Cr2Mn2O7 (Fdd2) / DFT-r2SCAN / max. atomic spin moment m_s: 4.000 μ_B
CsKMnH6 (F-43m) / DFT-PBE / max. atomic spin moment m_s: 3.005 μ_B
BaLuMn2O5 (P4/nmm) / DFT-r2SCAN / max. atomic spin moment m_s: 4.210 μ_B
triclinic Ti2CrMnO6 (titanium chromium manganese oxide) (P1, No. 1) / PBE+U / max. atomic spin moment m_s: 4.570 μ_B
hexagonal gadolinium oxide / B3LYP / max. atomic spin moment m_s: 6.840 μ_B
orthorhombic ScCd2VO6 (scandium cadmium vanadium oxide) (Cmc21, No. 36) / PBE+U / max. atomic spin moment m_s: 0.000 μ_B
rhombohedral CdMnO2 (cadmium manganese oxide) (R-3m, No. 166), +1.2% biaxial strain in the (0001) plane / DFT-r2SCAN / max. atomic spin moment m_s: 4.517 μ_B
rhombohedral BaNiSe2 (barium nickel selenide) (R-3m, No. 166), +2% biaxial strain in the (0001) plane, other dimensions held / optB88-vdW / max. atomic spin moment m_s: 1.196 μ_B
FeNiCl4 (C2/m) / vdW-DF-cx / max. atomic spin moment m_s: 3.623 μ_B
Fe2HfTiO6 (R3), at 4.5 GPa / PBE+U / max. atomic spin moment m_s: 3.649 μ_B
GdNb2Pd8Cu (I4/mmm) / PBE+U / max. atomic spin moment m_s: 6.910 μ_B
siderite (FeCO3) (R-3c) / DFT-r2SCAN / max. atomic spin moment m_s: 3.677 μ_B; vs experiment: ordered moment = 5 μB (calcite type, for Fe, neutron diffraction)
Ag2CrF6 (P-3m1) / PBE+U / max. atomic spin moment m_s: 2.860 μ_B
orthorhombic Mg2BiVO6 (magnesium bismuth vanadium oxide) (Cmcm, No. 63) / DFT-r2SCAN / max. atomic spin moment m_s: 0.000 μ_B
LiPbTiH6 (F-43m) / DFT-HSE06 / max. atomic spin moment m_s: 0.287 μ_B
trigonal VSnS4 (vanadium tin sulfide) (P3m1, No. 156), -2.25% biaxial strain in the (0001) plane, other dimensions held / DFT-PBEsol / max. atomic spin moment m_s: 1.014 μ_B
DyTaO4 (P2/c) / DFT-HSE06 (remark: not the ground state) / max. atomic spin moment m_s: 4.912 μ_B
Cs2TlFeF6 (Fm-3m), +1.12% shear strain between [110] and [001] / DFT (LDA) / max. atomic spin moment m_s: 4.078 μ_B / E(ε) − E(0): 0.059 meV per atom / shear stress τ: 0.125 GPa
rhombohedral manganese(II) oxide (R-3m, No. 166), -3% biaxial strain in the (0001) plane / PBE+U (remark: doubtful: differences from other cells or methods may come from unequal k-meshes, smearings or other settings) / max. atomic spin moment m_s: 4.201 μ_B; vs experiment: unstrained MnO (NaCl type, rhombohedrally distorted, R-3m): ordered moment = 4.7 μB (for Mn)
tetragonal V2ReO6 (vanadium rhenium oxide) (P42/mnm, No. 136) / DFT-r2SCAN / max. atomic spin moment m_s: 1.780 μ_B
SrCeH6 (R-3m) / DFT-PBEsol / max. atomic spin moment m_s: 0.147 μ_B
Sr3MnPtO6 (R-3c) / DFT-r2SCAN / max. atomic spin moment m_s: 4.490 μ_B
cubic InPb2ReO6 (indium lead rhenium oxide) (Fm-3m, No. 225) / DFT-PBEsol (remark: doubtful) / max. atomic spin moment m_s: 1.433 μ_B
LiVSi2O6 (C2/c) / PBE+U / max. atomic spin moment m_s: 1.890 μ_B
FeAl2O4 (Fd-3m), +2% uniaxial strain along [110], other dimensions held / DFT-PBE / max. atomic spin moment m_s: 3.490 μ_B / E(ε) − E(0): 3.628 meV per atom / longitudinal stress in uniaxial tension (+) or compression (−): 6.011 GPa
Ni20B6Sn3 (Fm-3m) / DFT-r2SCAN / max. atomic spin moment m_s: 0.054 μ_B
trigonal Fe1 O8 Rb1 S2 (P-3m1, No. 164) / DFT-r2SCAN / max. atomic spin moment m_s: 4.210 μ_B
S1 Se3 V2, 2D slab / PW91 / max. atomic spin moment m_s: 0.745 μ_B
cubic SrBaRu2O6 (strontium barium ruthenium oxide) (Fm-3m, No. 225), -3% biaxial strain in the (001) plane / DFT-PBE (remark: doubtful) / max. atomic spin moment m_s: 0.644 μ_B
monoclinic InCrBr3 (indium chromium bromide) (P21/c, No. 14), -1% biaxial strain in the (001) plane / rev-vdW-DF2 / max. atomic spin moment m_s: 3.641 μ_B / E(ε) − E(0): 0.499 meV per atom / average in-plane stress (σ_xx + σ_yy)/2 (tensile > 0): -0.250 GPa
monoclinic MnZnTe2 (manganese zinc telluride) (Cm, No. 8), +1.5% biaxial strain in the (010) plane / DFT-PBE / max. atomic spin moment m_s: 4.053 μ_B / E(ε) − E(0): 2.696 meV per atom / average in-plane stress (σ_xx + σ_yy)/2 (tensile > 0): 1.067 GPa
rhombohedral CaLa2FeO6 (calcium lanthanum iron oxide) (R-3, No. 148) / DFT-PBEsol / max. atomic spin moment m_s: 1.731 μ_B